Simulation summary

Compound  Case  Method  Remark  Result
InP (space group F-43m) doped with 3.1×10²⁰ cm⁻³ S occupying 1.56% of the P sublattice  regular array of uncharged dopant atoms, r2SCAN+rVV10-optimized cell of the undoped host, spin-orbit effects omitted  r²SCAN  not checked against measurements  Fermi level above the conduction band edge (undoped host with as many electrons in rigid bands) 0.819 eV; density of states at the Fermi level (undoped host with as many electrons in rigid bands) 2.4e+21 per eV per cm³
InGaZnO4 (space group R3m) doped with 1.4×10²¹ cm⁻³ Ge on 11.1% of the In sites  crystalline, separate Ga and Zn layers, periodic dopants (q = 0), undoped r2SCAN cell, w/o SOC  TASK on r²SCAN geometries  not checked against measurements  Fermi level above the conduction band edge (undoped host with as many electrons in rigid bands) 1.249 eV; density of states at the Fermi level (undoped host with as many electrons in rigid bands) 2.1e+21 per eV per cm³
0.463 at.% As-substituted Ge (Fd-3m, impurity density 2.0×10²⁰ cm⁻³)  periodic charge-neutral doping, pristine r2SCAN lattice constants, SOC not included, using the L-valley conduction band edge  TASK on r²SCAN geometries  not checked against measurements; the sampled k-points may miss some valleys  Fermi level above the conduction band edge 0.186 eV
3C-SiC (F-43m) with As on 6.25% of the C sites (3.0×10²¹ cm⁻³)  periodic array of neutral dopants, at the undoped r2SCAN lattice, no spin-orbit coupling  r²SCAN  not checked against measurements; the Fermi level is uncertain  Fermi level above the conduction band edge 0.814 eV
InGaZnO4 (space group R3m) doped with 3.1×10²¹ cm⁻³ Ta on 25% of the In sites  crystalline, separate Ga and Zn layers, periodic dopants (q = 0), undoped r2SCAN cell, w/o SOC  LAK on r²SCAN geometries  not checked against measurements  Fermi level above the conduction band edge (undoped host with as many electrons in rigid bands) 1.952 eV; density of states at the Fermi level (undoped host with as many electrons in rigid bands) 3.4e+21 per eV per cm³
hexagonal ZnO (P63mc) with Hf substituting for 6.25% of the Zn atoms (2.6×10²¹ cm⁻³)  periodic neutral impurities, r2SCAN lattice of the undoped host, spin-orbit coupling neglected  LAK on r²SCAN geometries  not checked against measurements  Fermi level above the conduction band edge (undoped host with as many electrons in rigid bands) 2.376 eV; density of states at the Fermi level (undoped host with as many electrons in rigid bands) 5e+21 per eV per cm³
C2/m β-Ga2O3 with 1.11% F substitution on the O sublattice (6.3×10²⁰ dopants/cm³)  periodic neutral impurity centers of C_s symmetry, first shell of 3 Ga with 1 in tetrahedral coordination, pristine r2SCAN lattice vectors, non-SOC calculation  TASK on r²SCAN geometries  not checked against measurements; another form is close in energy, and other methods may prefer it  Fermi level above the conduction band edge (undoped host with as many electrons in rigid bands) 0.773 eV; density of states at the Fermi level (undoped host with as many electrons in rigid bands) 1.4e+21 per eV per cm³
β-Ga2O3 (C2/m) with Ti on 4.17% of the Ga sites (1.6×10²¹ cm⁻³)  periodic array of neutral dopants, site beside 6 O, at the undoped r2SCAN lattice, site symmetry m, no spin-orbit coupling  r²SCAN  not checked against measurements; dopant states pin the Fermi level, so the carrier count is an estimate  Fermi level above the conduction band edge (undoped host with as many electrons in rigid bands) 0.275 eV; density of states at the Fermi level (undoped host with as many electrons in rigid bands) 5.6e+20 per eV per cm³